We ran transition-state theory on rev-vdW-DF2//r2SCAN+rVV10 (no better than guessing on published processes) on the initial uptake of SnCl4 with no inhibitor on bare Si(100), with buckled dimers (p(2×2)) versus amorphous Si2N2O with 1.7 NH2, 3.4 OH and 3.4 NH per nm² (10 Pa precursor partial pressure) (remark: this method missed its lab check on sticking probabilities; first steps on ideal surfaces, not a film's selectivity; one patch of a glass that a learned potential made; the slab has a lower form; this approach missed its lab check on selectivity; uptake on Si2N2O may be too high; uptake on bare Si may be too high) and found that its common logarithm of the uptake rate on bare Si normalized to that on Si2N2O at 250 °C is 3.3, its common logarithm of the uptake rate on bare Si normalized to that on Si2N2O at 400 °C is 3.5 and its common logarithm of the uptake rate on bare Si normalized to that on Si2N2O at 550 °C is 3.7.